Simulation summary

| compound | system | theory | remark | reacting Hf-N distance at the transition state [angstrom] | reacting Hf-C distance at the transition state [angstrom] | reacting C-Ru distance at the transition state [angstrom] |
|---|---|---|---|---|---|---|
| bare Ru(0001) | reaction [C6H17N2Si]* + HfCp2Me2 → Me* + [C6H17N2Si]Hf(C5H5)2Me* (HfCp2Me2 = bis(cyclopentadienyl)dimethylhafnium) at a full inhibitor layer of bis(dimethylamino)dimethylsilane (bound by SiMe2(NMe2)2 → SiC6H17N2* + ½ H2; 1.9 per nm²), 1.57 nm² cell | r²SCAN+rVV10 | an unconfirmed saddle | 2.55 | 3.05 | 2.50 |